DFT results

## Al2O3-covered Si(001), Al atom (bonded to 3 O at 1.79 to 1.81 Å and 1 Al at 2.46 Å; 1.6 Å from the defect's centre; 6.9 Å into the amorphous Al2O3 from the other interface) at an O vacancy (charge 0; 6.7 Å into the amorphous Al2O3 from the interface) in a stack
r²SCAN ΔSCF on HSE06 geometries results
remark: atoms' shifts narrowly missed their lab check; one small model of the interface; includes a wider rearrangement of the stack; the frozen core made Al's shifts 12% off in test molecules
ΔBE (Al 2p, same atom, with defect minus without): -0.96 eV

## α-Al2O3, yttrium dopant on an aluminum site complexed with a missing aluminum atom, charge -3, atom: Al with 6 O at 1.79 to 2.00 Å, 2.5 Å from the defect
r²SCAN ΔSCF results
remark: such values missed their lab check, which had only other elements
Al 2p core-level shift relative to the perfect crystal: -1.63 eV
initial-state contribution to the Al 2p core-level shift relative to the perfect crystal: -1.63 eV
final-state contribution to the Al 2p core-level shift relative to the perfect crystal: 0.00 eV